DFT results

We ran HSE06 on triclinic ZrSnICl5 in P1, #1 (remark: doubtful: this method may have relaxed the cell to another structure than the given one) and found that its reciprocal of the direction-averaged inverse hole effective mass is 1.545 m₀ and its max. Γ phonon freq. (computed cell) is 352.0 cm-1.